BaSrNb₂O₆ (Cmmm), neutral point defect V_O (site 2 of 2), 30-atom cell by DFT-PBEsol -> density of states within about 0.4 eV of the Fermi energy 0.311 states/eV per atom
CdHgZnTe3 (Imm2), (010) surface, 9.2 Å film by Stillinger-Weber (force field) -> E_surf 0.56 J/m²
Mo₂Fe, (001) film, about 13 Å thick ({110} on the underlying cubic axes) by DFT-PBE -> WF 4.91 eV
In₃GaSe₃S (Pm) by DFT (LDA) -> theoretical bandgap 0.35 eV
ordered Cd₀.₇₅Zn₀.₂₅Se (Pc) by PW91 (remark: doubtful: it includes the strain energy of another functional's geometry) -> heat of formation -0.65 eV atom⁻¹
Cd₂ZnTe₃ (Imm2), (1 0 0) surface plane, 6.7 Å film by DFT-PBEsol -> E_surf 0.30 J/m²
PtAl (P4/mmm), (1 1 0) surface plane, 9.0 Å film by DFT-PBEsol -> E_surf 1.06 J/m²
palladium diselenide (Pa3̄), (0 0 1) surface plane, 12.4 Å film by optB86b-vdW (remark: doubtful) -> density of states within about 0.2 eV of the Fermi energy 0.478 states/eV per atom
Sc₂InN₃ (I4/mmm), (1 1 0) surface plane, 6.8 Å film by DFT (LDA) (remark: doubtful: it includes the strain energy of another functional's geometry) -> E_surf 1.29 J/m²
rock-salt ZrN (Fm-3m), C substituting for N, 12.5% C by DFT-r2SCAN -> density of states within about 0.4 eV of the Fermi energy 0.304 states/eV per atom
Na₆PbO₅ (I4mm), (1 0 0) surface plane, 3.9 Å film by DFT-PBE -> average nearest-neighbor distance 2.160 angstrom, vertical distance between the film's topmost and bottommost nuclei 3.252 angstrom, shortest interatomic distance 2.078 angstrom
SnSi₁₁ (P3m1), point defect P_Si (site 7 of 11), 1 in 44 by MACE-MPA-0 (machine-learned potential) -> substitution energy 0.02 eV